DFT results

According to CHGNet 0.3.0+D3(BJ) (machine-learned potential), LiHgBr₃ (C2/m, #12) (-0.5% biaxial strain parallel to (001)) has a lowest zone-centre optic mode frequency (negative when imaginary) of 16.66 cm-1.
According to vdW-DF3-opt1, RbLi₂As (Fm3̄m, #225) has an effective mass of electrons of 0.16 m_e.
According to HISS, K3Bi3Te2SSe3 (Cm) (remark: without LO-TO splitting) has a maximum zone-center phonon frequency (no LO-TO splitting) of 238 cm-1.
At the MEAM (force field) level, B19 VPt (under uniaxial strain of +1.6% in the [010] direction, other dimensions fixed) shows a lowest zone-centre optic mode frequency (negative when imaginary) of 81.22 cm-1.